- perovskite superlattice with BaTiO3 and BaSnO3 layered parallel to the (111) plane, 3 and 1 cation planes in turn, stress-free, space group C2, pseudocubic axes a ≤ b ≤ c, single domain at 0 K and fixed strain: DFT-PBEsol (remark: the same calculation in r2SCAN+rVV10 missed its lab check; functionals disagree on whether it's polar; the cell is polar, so this may be a frozen ferroelectric's response) cross-plane relative permittivity ε_r between applied fields of ±1 MV/cm 83.5, induced polarization perpendicular to the layers at E = 1 MV/cm 7.30 μC cm⁻², dielectric energy density under a field of 1 MV/cm applied normal to the layers 3.30 J/cm³
- Si dangling bond (backed by three O) with added OH near the interface of SiO2 on Si(001) (model 2), 2.6 Å into the amorphous SiO2 from interface 1: hybrid DFT (HSE06) (remark: one site in one model; its depth differs with its charge; the site was built around H, so may be tight; a lower structure may be missing; not checked against measurements) E_b(OH) relative to the isolated OH radical, E_b > 0 if bound, E_F = E_V of Si 5.89 eV
- 5-atom Co cluster on TiN(111) with a complete O overlayer continuing the N sublattice and H on a third of the O, lowest flat-lying form: r2SCAN+rVV10 (remark: an idealized termination; the flat form isn't level) r_min(Co-Co) within the cluster 2.21 angstrom, minimum distance to surface O atoms 1.90 angstrom, q_B(cluster) 1.20 e, net spin magnetization of the cluster by Hirshfeld partitioning 11.0 μ_B, cluster adhesion energy referenced to the unrelaxed gas-phase cluster in its supported shape (positive means bound) 4.39 eV
- gas-phase dissociative electron attachment e⁻ + Nb(O)H(OiPr)2 → NbH(OiPr)2⁻ + O: ωB97M-V//ωB97X-D3(BJ) (remark: not checked against measurements; a ground state's spin is unsure) thermodynamic energy threshold E_thr at 0 K 7.33 eV